First-principles data

Compound, Symmetry, Theory, Remark, Calculated absorption edge offset above E_g [eV], Threshold energy for direct absorption of 10 per micrometer [eV], Coefficient of direct absorption for 589 nm light [per μm], Ideal PCE at 0.5 μm absorber thickness (direct transitions only) [%]
BiCa₄NSe, Cmcm, r2SCAN+rVV10 shifted to the HSE06 gap, -, 0.32, 2.67, 4.3, 20.6
VNbO₄, C2, r2SCAN+U shifted to the HSE06 gap, -, 0.01, 2.50, 4.5, 27.6
BiNaSeS, R3m, r2SCAN+rVV10 shifted to the HSE06 gap, -, 0.43, 2.64, 0.27, 14.2
MoWS₄, Cmm2, r2SCAN+rVV10 shifted to the HSE06 gap, -, 0.65, 2.24, 0.00, 12.1
YNd₂Na₃Te₆, C2/m, r2SCAN+rVV10 shifted to the HSE06 gap, 4f levels left out, 0.99, 2.81, 0.00, 5.5
wurtzite-stannite HgCu₂SiS₄, -, r2SCAN shifted to the HSE06 gap, -, 0.10, 2.78, 3.8, 26.6
In₂ZnTe₄, P4̄2m, r2SCAN shifted to the HSE06 gap+SOC, -, 0.15, 2.32, 6.0, 28.3
CuKCs₄O₂S, P4/mmm, r2SCAN+rVV10 shifted to the HSE06 gap, -, 0.63, 3.86, 0.00, 2.9
HfLiCsSe₃, P2₁/m, r2SCAN+rVV10 shifted to the HSE06 gap, -, 0.32, 3.21, 0.34, 16.5
SnMg₂Cs₂Te₄, C2/m, r2SCAN+rVV10 shifted to the HSE06 gap, -, 0.61, 2.87, 0.097, 11.7
NbPb₂K₃S₆, C2/m, r2SCAN+rVV10 shifted to the HSE06 gap, -, 0.02, 1.44, 33, 33.0
Ca2Sn, Pnma, r2SCAN shifted to the HSE06 gap, -, 0.72, 1.50, 69, 5.7